Computed values

r2SCAN meta-GGA run on ScPt2In [Fm-3m] finished: mean Bader charge (Sc) = 1.70 e, mean Bader charge (Pt) = -1.22 e, mean Bader charge (In) = 0.74 e
r2SCAN meta-GGA run on Cs4F10Mg3 [Cmce] finished: mean Bader charge (Cs) = 0.92 e, mean Bader charge (Mg) = 1.78 e, mean Bader charge (F) = -0.90 e
r2SCAN meta-GGA run on B3Ba3F5O9Sr4 [P6_3mc] finished: mean Bader charge (Ba) = 1.65 e, mean Bader charge (Sr) = 1.67 e, mean Bader charge (B) = 2.37 e, mean Bader charge (O) = -1.61 e, mean Bader charge (F) = -0.86 e
r2SCAN meta-GGA run on Cu3As (copper(I) arsenide) [Pm-3m] finished: mean Bader charge (Cu) = 0.15 e, mean Bader charge (As) = -0.46 e
r2SCAN meta-GGA run on NbV2C2 [R-3m] finished: mean Bader charge (Nb) = 1.68 e, mean Bader charge (V) = 0.95 e, mean Bader charge (C) = -1.80 e
r2SCAN meta-GGA run on NbRu3Y2 [Cmmm] finished: mean Bader charge (Y) = 1.53 e, mean Bader charge (Nb) = 1.18 e, mean Bader charge (Ru) = -1.41 e
r2SCAN meta-GGA run on Fe3Te4 [R-3] finished: mean Bader charge (Fe) = 0.42 e, mean Bader charge (Te) = -0.31 e
r2SCAN meta-GGA run on CsF9O2W2 [P2/c] finished: mean Bader charge (Cs) = 0.97 e, mean Bader charge (W) = 3.31 e, mean Bader charge (O) = -0.83 e, mean Bader charge (F) = -0.66 e